Formula, Space group, Case, Theory, Remark, Result
Bi₆S₁₁I, Cm, dopants on mutually distant sites, r2SCAN+D4, doubtful: it includes the strain energy of another functional's geometry, interaction energy of the pair (negative for attraction) -0.489 eV
In₃SeF₇, P3m1, "2D slab, layer count 1", HSE06+BSE, -, binding energy of the lowest direct exciton 2.250 eV; energy of the lowest bright exciton 2.083 eV
PbCa₂Br₆, -, 2D slab, LDA, -, electron affinity 3.80 eV
Ga₂Ni₂Sr, Fddd, -, PET-OMat-S (machine-learned potential), -, formation energy -0.41 eV per atom